Calculated properties

According to scalar-relativistic r²SCAN, the Zn–Ag pair (neutral atoms, isolated) (lowest-energy state found, separate α and β spatial orbitals) has a Nα − Nβ at R = 0.3 Å of 1, a Nα − Nβ at R = 0.35 Å of 1, a Nα − Nβ at R = 0.4 Å of 1, a Nα − Nβ at R = 0.45 Å of 1, a Nα − Nβ at R = 0.5 Å of 3 and a Nα − Nβ at R = 0.6 Å of 1.
At the rev-vdW-DF2//r²SCAN+rVV10 level, the reaction Al* + TaF5(g) → [1 Ta in Al's place, with 2 F adsorbed]* + AlF3(g) at a top Al atom (originally bonded to 3 O) on clean α-Al2O3(0001) (A = 1.37 nm² per surface cell) (remark: not checked against measurements) shows a conversion reaction energy of -1.67 eV.
At the CCSD(T)//ωB97X-D3(BJ) level, the electron-induced dipolar dissociation of gaseous InF3(C2H4) into F⁻ and InF2(C2H4)⁺ (remark: not checked against measurements) shows a thermochemical onset at 0 K of 9.15 eV.
According to r2SCAN, an O atom (bonded to 1 In and 2 Ga; 3.07 Å from the defect) at an O vacancy holding two H (charge 0; as two H on metals; the missing O was bonded to 4 Ga; nearest metals Ga at 1.6 Å, Ga at 2.1 Å, Ga at 2.3 Å, Ga at 2.3 Å and Ga at 3.2 Å) in amorphous In-Ga-O with In:Ga = 1:2 (remark: such values missed their lab check; a learned potential made the glass) has a ¹⁷O NMR quadrupolar coupling parameter C_Q of 5.24 MHz and an asymmetry parameter of the nuclear quadrupole interaction of 0.72.
At the r2SCAN level, an O atom (bonded to 3 In and 1 Zn; 2.90 Å from the defect) at interstitial H (charge -1; as a hydroxyl; nearest metals Zn at 2.5 Å, In at 2.7 Å, Zn at 2.7 Å, In at 3.0 Å and Ga at 3.1 Å) in amorphous 2:2:1 indium-gallium-zinc oxide (remark: not checked against measurements; a learned potential made the glass; metals trap two of the electrons, and in HSE06 such forms are almost never as stable as charge +1; without the cell's charged background, about 0.2 eV higher per unit of positive charge; with the core hole its sign may differ) shows an O 1s XPS binding energy shift (initial-state approximation) referenced to the mean of all O sites in the defect-free film of 0.28 eV and an initial-state O 1s core-level binding energy shift relative to the same atom in the defect-free structure of -0.05 eV.
At the LDA level, polar orthorhombic Hf0.5Zr0.5O2 (space group 29) with cation-site La at 12.5% and compensating O vacancies on 3.12% of the O sublattice (fully relaxed Hf14Zr14La4O62 supercell, one special quasi-random structure) (remark: not checked against measurements) shows an a-axis lattice parameter of 5.228 angstrom, a unit-cell dimension along the b axis of 5.067 angstrom and a cell length c of 5.110 angstrom.
According to r2SCAN, an O atom (bonded to 4 In; 2.43 Å from the defect) at an O vacancy holding one H (charge -1; as H on metal; the missing O was bonded to 3 In; nearest metals In at 1.4 Å, In at 2.1 Å, In at 2.3 Å, Zn at 2.9 Å and Zn at 3.3 Å) in amorphous 4:2:3 indium-gallium-zinc oxide (remark: not checked against measurements; a learned potential made the glass; it may ionize in a larger cell; metals trap two of the electrons, and in HSE06 such forms are almost never as stable as charge +1; without the cell's charged background, about 0.2 eV higher per unit of positive charge; with the core hole its sign may differ) has an O 1s XPS binding energy shift (initial-state approximation) referenced to the mean of all O sites in the defect-free film of 0.24 eV and an initial-state O 1s core-level binding energy shift relative to the same atom in the defect-free structure of -0.11 eV.
According to HSE06, a defect pair of Ga on a lattice site and a vacancy (GaSi–VSi) in diamond cubic silicon (#227) (charge -1, spin 1, about C3v symmetry, nucleus: Si with 4 Si at 2.36 to 2.37 Å, 3.97 Å from the atom with the most spin, mean of 6 alike) has an integrated spin magnetization in the atom's Voronoi volume of 0.031 electrons, an integrated s spin density inside the atomic PAW sphere of 0.003 electrons, an integrated p spin density inside the atomic PAW sphere of 0.012 electrons and an integrated d spin density inside the atomic PAW sphere of 0.001 electrons.